PBEsol+D3(BJ) run on Pb2AgClBr4(100) in C2/m, #12, 5.9 Å film finished: CBM depth below vacuum = 3.79 eV
HSEsol+SOC run on BiSb2GaSe6 in Cm, #8 finished: computed electronic band gap = 0.63 eV
hybrid DFT (HSE06) run on In5KS8 in C2/m, #12, neutral In-site vacancy (site 1 of 3), 28-atom cell finished: computed largest spacing between adjacent energy levels near the Fermi level = 1.749 eV, computed highest occupied to lowest unoccupied eigenvalue gap = 0.000 eV
r²SCAN+D3(BJ) run on ordered ZrSnS3.5Se0.5 in Pm, #6, 2D form, 1 layer finished: hole conductivity effective mass (directional harmonic mean) = 0.406 m0
DFT (r2SCAN) run on In2Au2Ni3(0001) in R-3m, #166, 6.7 Å film (remark: doubtful) finished: electronic DOS in a window of about ±0.2 eV centered on the Fermi energy = 0.539 states/eV per atom
DFT (PBEsol) run on MgPt7Ge2Bi2 in Fmmm, #69, Sb-for-Ge substitution, 1 in 4 finished: ΔE_sub = -0.04 eV
DFT (PBEsol) run on Pd2P2O7 in C2/c, #15, Cu-for-Pd substitution (site 2 of 2), 1 in 8 finished: ΔE_sub = -0.73 eV
hybrid DFT (HSE06) run on Ga3CuEu(100) in I4mm, #107, 8.4 Å film (remark: not the ground state) finished: computed electronic band gap = 0.00 eV
vdW-DF-cx run on WNiO4(010) in P2_1/c, #14, 4.7 Å film finished: maximum local spin moment = 1.552 Bohr magnetons
HISS run on AlGaZn2Ca in I-4m2, #119, Mg-for-Zn substitution, 1 in 10 finished: electronic DOS in a window of about ±0.4 eV centered on the Fermi energy = 0.287 states/eV per atom
DD-r²SCANH run on CaF2 in Pnma, neutral N interstitial, 48-atom cell finished: computed highest occupied to lowest unoccupied eigenvalue gap = 6.630 eV, total spin magnetic moment of the cell = 1 Bohr magnetons, maximum local spin moment = 0.525 Bohr magnetons
DFT (r2SCAN) run on InZn3Ag3 in P6_3/m, #176, neutral Ag-site vacancy, 28-atom cell finished: mean outward NN displacement Δr around the defect = -0.055 Å, maximum atomic displacement in the host lattice = 0.241 Å